Computed values

Calculations on TaNbN2 (Pmc21) with r2SCAN yield a mean atomic volume of 13 Å^3/atom.

Calculations on VTaNb (I4mm) with PBEsol yield a mean atomic volume of 16 Å^3/atom.

With HSEsol, we obtain for KGaSnSeS3 (P1) a theoretical minimum direct band gap of 3.027 eV, a hole conductivity effective mass (directional harmonic mean) of 0.988 m₀, a VRH shear modulus G of 10.13 GPa, a modulus of elasticity (Hill average) of 25.71 GPa, a VRH Poisson's ratio of 0.269 and a longitudinal wave speed cL in a polycrystal of 3.074 km/s.

With r2SCAN, we obtain for chalcopyrite MgGeP2 a lowest Γ-point phonon frequency excluding acoustic modes (imaginary reported as negative) of 114.8 cm-1, an average electronic part of the relative permittivity of 8.383 and a polarization-averaged long-wavelength refractive index of 2.895.

Calculations on Y4CS2 (Cmmm) with r2SCAN yield a ρ(300 K) of 33 μΩ-cm.

With mBEEF, we obtain for NaCa2SbO (P4/mmm) a theoretical minimum direct band gap of 1.185 eV.

With HSE06, we obtain for In4As2PSb (I-4) (+2% (001) biaxial strain) a theoretical minimum direct band gap of 0.272 eV, an energy difference ΔE with respect to the unstrained lattice of 5.592 meV atom⁻¹ and an average in-plane stress (tensile positive) of 1.641 GPa.

Calculations on HfTiS6 (Pm) with RS-DDH yield a theoretical VBM–CBM gap of 1.4 eV.

Calculations on Sr3Ca3Pt3Ag2Au (C2) (-1.2% (100) biaxial strain) with r2SCAN yield a maximum first-shell Ag–neighbour separation r_max of 3.266 Å and a strain perpendicular to the (100) plane of 0.890 %.

Calculations on Na2GeCl4 (Cmmm) with HISS (remark: doubtful) yield an electron effective mass m* of 0.70 m₀.

With PET-OMAD-S (machine-learned potential), we obtain for Ta2O5 (Pmmn) (+1.6% biaxial strain in the (100) plane) a direction-averaged lattice contribution to the thermal conductivity at room temperature of 12.84 W/m·K and a directionally averaged lattice thermal conductivity at room temperature without isotope scattering of 12.85 W/m·K. Measurements on Ta2O5 (phase not stated) find a thermal conductivity of 0.2 W/(m K) (thin film coating, photothermal displacement).

Calculations on SrMoIr (P4/nmm) with HSE12s yield a theoretical VBM–CBM gap of 0.0 eV.

With r²SCAN+rVV10, we obtain for Zn3Te2O (Cmc2_1) a hole conductivity effective mass (directional harmonic mean) of 0.542 m₀ and a ΔE_mix vs. P63mc ZnO and P63mc ZnTe of 112.8 meV atom⁻¹.

Calculations on W2Cr3Fe (Amm2) with r2SCAN (remark: without LO-TO splitting) yield a highest-frequency Γ mode without LO–TO splitting of 325 cm-1.

With MS-PBEl, we obtain for NiSnSb (Pmn2_1) an electronic density of states near the Fermi level (within about 0.2 eV) of 0.314 states/eV per atom.

Calculations on Li2HgSiS3Te (Cm) with PBEsol yield an electron effective mass m* of 0.21 m₀.